Computed values

When an Al–Al defect pair (Al_{Hf}–Al_{Hf}) in monoclinic HfO₂ (P2₁/c, No. 14) (charge -1, spin 1/2, about C1 symmetry, nucleus: Hf with 7 O at 2.09 to 2.24 Å, 3.38 Å from the atom with the most spin) is calculated with PBEsol on HSE06 geometries (remark: this charge is never the stable one; the isotropic part lacks core polarization), the A_iso(¹⁷⁷Hf) is -5.48 MHz and the axial part (A∥ − A_iso)/2 of the ¹⁷⁷Hf hyperfine tensor is -0.24 MHz.